Calculated properties

formula	space group	system	functional	remark	result
La2AgHg	Fm-3m	-	hybrid DFT (HSE06)	-	mean carrier speed at the Fermi energy 4.896 10⁵ m/s; polycrystalline shear modulus in the Voigt-Reuss-Hill approximation 20.63 GPa; aggregate Young's modulus Y (VRH) 54.78 GPa; C11 72.37 GPa; C12 43.36 GPa; C44 26.12 GPa
TiC	P-6m2	on the lattice of MoC	SCAN	doubtful	mean carrier speed at the Fermi energy 2.904 10⁵ m/s
MgAg2Cd	P4/mmm	-	LAK	doubtful	mean carrier speed at the Fermi energy 12.52 10⁵ m/s
NbWMo2	Fm-3m	on the lattice of NbWCr2	DFT (LDA)	doubtful	mean carrier speed at the Fermi energy 7.329 10⁵ m/s
RbPrSe2	R-3m	at 1 GPa	DFT (r2SCAN)	-	mean carrier speed at the Fermi energy 0.604 10⁵ m/s; spin polarization near EF 100 %; maximum spin magnetic moment on a single atom 1.878 Bohr magnetons
Cu2SnSb	P-6m2	on the lattice of Ni2SnSb	OFR2	doubtful	mean carrier speed at the Fermi energy 9.039 10⁵ m/s
tetragonal CsO2	I4/mmm	+2.4% biaxial strain in the (001) plane	WC	-	mean carrier speed at the Fermi energy 0.925 10⁵ m/s
HfN	P63/mmc	-2.25% uniaxial strain along [0001]	DFT-PBEsol	doubtful	mean carrier speed at the Fermi energy 5.141 10⁵ m/s
AgInSeTe	R3m	+1.2% biaxial strain in the (0001) plane	DFT (r2SCAN)	doubtful	mean carrier speed at the Fermi energy 3.282 10⁵ m/s
RuSi	P63/mmc	-	DFT-PBEsol	doubtful	mean carrier speed at the Fermi energy 2.459 10⁵ m/s
rock-salt NbN	-	on the lattice of HfN	MS-B86bl	-	mean carrier speed at the Fermi energy 8.314 10⁵ m/s
VPd3	Pm-3m	+4.5% uniaxial strain along [001], other dimensions held	DFT-PBEsol	doubtful	mean carrier speed at the Fermi energy 2.079 10⁵ m/s
V2WFe	Fm-3m	-	r2SCAN+rVV10	doubtful	mean carrier speed at the Fermi energy 2.851 10⁵ m/s
NiCuIn2	P-6m2	-	hybrid DFT (HSE06)	doubtful	mean carrier speed at the Fermi energy 7.564 10⁵ m/s
VAu	P4/mmm	+3% uniaxial strain along [001]	DFT (r2SCAN)	-	mean carrier speed at the Fermi energy 3.667 10⁵ m/s; E_strain 3.203 meV atom⁻¹
Sr2PtZn	R3m	-	r2SCAN+SOC	doubtful	mean carrier speed at the Fermi energy 4.611 10⁵ m/s
FeCoPtNi	Pmmm	-0.5% biaxial strain in the (001) plane	DFT-PBEsol	doubtful	mean carrier speed at the Fermi energy 3.601 10⁵ m/s
Ti3Sn	Pm-3m	-	DFT (r2SCAN)	doubtful	mean carrier speed at the Fermi energy 2.039 10⁵ m/s
PtPdCdIn	Pmmm	-	DFT-PBEsol	doubtful	mean carrier speed at the Fermi energy 7.552 10⁵ m/s
Ni3Ga	I4/mmm	-	r2SCAN+rVV10	-	mean carrier speed at the Fermi energy 1.821 10⁵ m/s
CoPtNi2	P4/mmm	-	rSCAN	doubtful	mean carrier speed at the Fermi energy 3.246 10⁵ m/s
TaSn	P63/mmc	-	DFT (r2SCAN)	doubtful	mean carrier speed at the Fermi energy 3.045 10⁵ m/s
AuSn	Pm-3m	-	DFT-PBEsol	doubtful	mean carrier speed at the Fermi energy 12.84 10⁵ m/s
MgNbPt2	P4/mmm	-	DFT-PBEsol	doubtful	mean carrier speed at the Fermi energy 5.975 10⁵ m/s